DFT results

interstitial H in amorphous In-Ga-O with an In/Ga atomic ratio of 3/1 by HSE06 (relaxed in HSE06) + transition-state theory with r²SCAN prefactors (remark: a learned potential made the glass; the activation energy is too high, to judge by measurements) -> standard deviation over samples of the activation energy of the defect's diffusivity (charge +1, 100 to 400 °C) 0.19 eV